| crystal | symmetry | case | method | a_iso(¹⁴N) [MHz] | ¹⁴N dipolar HFCC A_dip (A∥ = A_iso + 2A_dip) [MHz] | C_Q(¹⁴N) [MHz] | net spin within the atom's Voronoi cell [electrons] |
|---|---|---|---|---|---|---|---|
| h-BN | P63/mmc | Be on B's site next to C on B's site, at the measured lattice, charge -1, spin 1/2, about Cs symmetry, nucleus: N with 1 C at 1.42 Å and 2 B at 1.44 to 1.48 Å, 1.42 Å from the atom with the most spin | DD-PBE0 on HSE06 geometries | -8.16 | 0.56 | 2.32 | 0.014 |